[r2SCAN] aluminum thiophosphate in No. 112: highest hole effective mass in any crystal direction = 1.81 m_0, VB1–VB2 splitting at the VBM = 0.84 eV, smallest splitting between the lowest and next conduction bands near the conduction band minimum = 0.55 eV, minimum VB1–VB2 splitting over states near the VBM = 0.61 eV, limited electron density-of-states effective mass (r2SCAN) = 1.12 m_0